Calculated properties

Ag2InAlTe4 (silver indium aluminum telluride) (I-4, #82), temp. 300 K
functional: r2SCAN+rVV10
κ_ph ∥ a: 1.5 W/m·K
lattice thermal conductivity along the b axis: 1.5 W/m·K
lattice thermal conductivity along the c axis: 1.4 W/m·K

BaCaMgAs2 (Cmc21), at 600 K
functional: r2SCAN+rVV10
κ_ph ∥ a: 1.5 W/m·K
lattice thermal conductivity along the b axis: 0.95 W/m·K
lattice thermal conductivity along the c axis: 1.1 W/m·K

SrGeV2O8 (C2/c, #15), temp. 300 K
functional: r²SCAN
κ_ph ∥ a: 2.4 W/m·K
lattice thermal conductivity along the b axis: 3.9 W/m·K
lattice thermal conductivity along the c axis: 2.4 W/m·K

Ca2ZnBiSb (calcium zinc bismuth antimonide) (Cmc21, #36), temp. 300 K
functional: r2SCAN+rVV10
lattice thermal conductivity (k_L): 1.2 W/m·K
k_L (no isotope scattering): 1.2 W/m·K
κ_ph with boundary scattering for 100 nm grains: 0.89 W/m·K
phonon thermal diffusivity: 0.85 mm²/s
volumetric heat capacity at constant volume: 1.41 MJ/(m³ K)
specific-heat-weighted anharmonic phonon linewidth in percent of frequency: 3.4

ZnCdGe2P4 (I-4, #82), temp. 300 K
functional: r²SCAN
lattice thermal conductivity (k_L): 19 W/m·K
k_L (no isotope scattering): 20 W/m·K
κ_ph with boundary scattering for 100 nm grains: 6.1 W/m·K
phonon thermal diffusivity: 11 mm²/s
volumetric heat capacity at constant volume: 1.73 MJ/(m³ K)
specific-heat-weighted anharmonic phonon linewidth in percent of frequency: 0.66

MnNbO4 (C2/m), at 300 K
functional: r2SCAN+U
κ_ph ∥ a: 8.7 W/m·K
lattice thermal conductivity along the b axis: 9.9 W/m·K
lattice thermal conductivity along the c axis: 4.7 W/m·K

LaAgTe2 (lanthanum silver telluride) (P21/c, #14), temp. 300 K
functional: r2SCAN+rVV10
lattice thermal conductivity (k_L): 1.0 W/m·K
k_L (no isotope scattering): 1.0 W/m·K
κ_ph with boundary scattering for 100 nm grains: 0.76 W/m·K
phonon thermal diffusivity: 0.74 mm²/s
volumetric heat capacity at constant volume: 1.37 MJ/(m³ K)
specific-heat-weighted anharmonic phonon linewidth in percent of frequency: 4.0

ZrGeO4 (I41/a), at 600 K
functional: r²SCAN
lattice thermal conductivity (k_L): 6.7 W/m·K
k_L (no isotope scattering): 6.8 W/m·K
κ_ph with boundary scattering for 100 nm grains: 5.3 W/m·K
phonon thermal diffusivity: 1.9 mm²/s
volumetric heat capacity at constant volume: 3.58 MJ/(m³ K)
specific-heat-weighted anharmonic phonon linewidth in percent of frequency: 2.5

LaSe2 (lanthanum selenide) (P21/c, #14), temp. 600 K
functional: r2SCAN+rVV10
κ_ph ∥ a: 1.4 W/m·K
lattice thermal conductivity along the b axis: 1.4 W/m·K
lattice thermal conductivity along the c axis: 1.3 W/m·K

YMnGaO5 (Pbam), at 600 K
functional: r2SCAN+U
κ_ph ∥ a: 4.2 W/m·K
lattice thermal conductivity along the b axis: 5.5 W/m·K
lattice thermal conductivity along the c axis: 6.7 W/m·K

LiMgAlH6 (P321), at 300 K
functional: r²SCAN
lattice thermal conductivity (k_L): 11 W/m·K
k_L (no isotope scattering): 11 W/m·K
κ_ph with boundary scattering for 100 nm grains: 6.3 W/m·K
phonon thermal diffusivity: 5.3 mm²/s
volumetric heat capacity at constant volume: 2.03 MJ/(m³ K)
specific-heat-weighted anharmonic phonon linewidth in percent of frequency: 1.4

2H-SiC (P63mc), at 600 K
functional: r²SCAN
κ_ph ∥ a: 180 W/m·K
lattice thermal conductivity along the b axis: 180 W/m·K
lattice thermal conductivity along the c axis: 150 W/m·K

K4CdAs2 (potassium cadmium arsenide) (R-3m, #166), temp. 300 K
functional: r2SCAN+rVV10
κ_ph ∥ a: 1.3 W/m·K
lattice thermal conductivity along the b axis: 1.3 W/m·K
lattice thermal conductivity along the c axis: 1.1 W/m·K

La2CoCrO6 (lanthanum cobalt chromium oxide) (P21/c, #14), temp. 300 K
functional: r2SCAN+U
κ_ph ∥ a: 6.0 W/m·K
lattice thermal conductivity along the b axis: 5.5 W/m·K
lattice thermal conductivity along the c axis: 5.2 W/m·K

YVSe4 (yttrium vanadium selenide) (P-1, #2), temp. 600 K
functional: r2SCAN+rVV10
lattice thermal conductivity (k_L): 0.81 W/m·K
k_L (no isotope scattering): 0.82 W/m·K
κ_ph with boundary scattering for 100 nm grains: 0.66 W/m·K
phonon thermal diffusivity: 0.55 mm²/s
volumetric heat capacity at constant volume: 1.48 MJ/(m³ K)
specific-heat-weighted anharmonic phonon linewidth in percent of frequency: 4.8

CrSbTe (P213, #198), temp. 300 K
functional: r²SCAN
lattice thermal conductivity (k_L): 14 W/m·K
k_L (no isotope scattering): 15 W/m·K
κ_ph with boundary scattering for 100 nm grains: 6.4 W/m·K
phonon thermal diffusivity: 8.9 mm²/s
volumetric heat capacity at constant volume: 1.60 MJ/(m³ K)
specific-heat-weighted anharmonic phonon linewidth in percent of frequency: 0.47

Mg2HfO4 (magnesium hafnium oxide) (C2/m, #12), temp. 300 K
functional: r²SCAN
κ_ph ∥ a: 9.5 W/m·K
lattice thermal conductivity along the b axis: 18 W/m·K
lattice thermal conductivity along the c axis: 12 W/m·K

SrGa2P2 (P63/mmc), at 600 K
functional: r²SCAN
κ_ph ∥ a: 5.5 W/m·K
lattice thermal conductivity along the b axis: 5.5 W/m·K
lattice thermal conductivity along the c axis: 3.6 W/m·K

Ruddlesden–Popper Zr2Ba3O7, temp. 300 K
functional: r²SCAN
κ_ph ∥ a: 3.9 W/m·K
lattice thermal conductivity along the b axis: 3.9 W/m·K
lattice thermal conductivity along the c axis: 2.0 W/m·K

Ca2PF (Pmmn, #59), temp. 600 K
functional: r²SCAN
lattice thermal conductivity (k_L): 3.2 W/m·K
k_L (no isotope scattering): 3.2 W/m·K
κ_ph with boundary scattering for 100 nm grains: 2.7 W/m·K
phonon thermal diffusivity: 1.7 mm²/s
volumetric heat capacity at constant volume: 1.91 MJ/(m³ K)
specific-heat-weighted anharmonic phonon linewidth in percent of frequency: 4.2

Ca3SnH2 (calcium tin hydride) (Cmcm, #63), temp. 600 K
functional: r²SCAN
κ_ph ∥ a: 1.1 W/m·K
lattice thermal conductivity along the b axis: 0.91 W/m·K
lattice thermal conductivity along the c axis: 1.8 W/m·K

Be2SeS (I-42d), at 300 K
functional: r²SCAN
κ_ph ∥ a: 52 W/m·K
lattice thermal conductivity along the b axis: 52 W/m·K
lattice thermal conductivity along the c axis: 61 W/m·K

InMoO4 (indium molybdenum oxide) (Cmmm, #65), temp. 600 K
functional: r2SCAN+U
lattice thermal conductivity (k_L): 7.7 W/m·K
k_L (no isotope scattering): 7.7 W/m·K
κ_ph with boundary scattering for 100 nm grains: 6.5 W/m·K
phonon thermal diffusivity: 2.4 mm²/s
volumetric heat capacity at constant volume: 3.18 MJ/(m³ K)
specific-heat-weighted anharmonic phonon linewidth in percent of frequency: 5.6

LiBeP (lithium beryllium phosphide) (P4/nmm, #129), temp. 600 K
functional: r²SCAN
κ_ph ∥ a: 4.8 W/m·K
lattice thermal conductivity along the b axis: 4.8 W/m·K
lattice thermal conductivity along the c axis: 2.4 W/m·K